DFT results

1. I4/mmm SrGa4(112) on I41md NbP(101): r2SCAN+rVV10 work of separation per unit area 1.95 J/m^2, shortest nearest-neighbor distance across the interface 2.38 Å, contact potential difference -0.66 eV
2. I-42m Cu2CdSnS4(001) on I-42d MgGeP2(001): r2SCAN+rVV10 work of separation per unit area 0.90 J/m^2, shortest nearest-neighbor distance across the interface 2.26 Å, dipole-induced potential shift at the interface 0.03 eV
3. InBi(001) (P4/nmm)/NaTlO₂(101̄4) (R3̄m) interface: r2SCAN+rVV10 (remark: this method failed a lab check: work of separation) work of separation per unit area 0.35 J/m^2
4. Si(110) (Fd3̄m)/BeTe(110) (F4̄3m) interface: r2SCAN+rVV10 work of separation per unit interface area 1.82 J/m^2, distance between the closest film and substrate atoms 2.22 Å, dipole-induced energy shift at the interface 0.61 eV